First-principles data

compound	system	theory	remark	result
C5H5 adsorbate layer on the molybdenum (111) surface	1.55 nm² cell	optB88-vdW//rev-vdW-DF2	not checked against measurements; lies above a mixture of thinner and denser layers in rev-vdW-DF2	E_f per adsorbate at 3.2 nm⁻² (average, referenced to CH4(g) and H2(g)) 4.34 eV
the reaction cyclo[CCHCH2CHCHCHCH2CH]* → cyclo[CCCH2CHCHCHCH2CH]* + H* on Rh(111)	-	RPBE//rev-vdW-DF2	not checked against measurements	energy change of the surface reaction, each species adsorbed on its own -0.08 eV